Simulation summary

crystal & case & method & remark & adsorption energy, with more negative values meaning stronger binding [eV] \\
\hline
N$_2$O on Mo(110) with 8.9 preadsorbed Cl atoms per nm² & 1.12 nm² surface supercell & RPBE//rev-vdW-DF2 & the same calculation in rev-vdW-DF2 missed its lab check on clean surfaces; the layer rearranges into a higher form than its reference, and a lower one may exist; an adsorbed state may be short-lived & 0.33 \\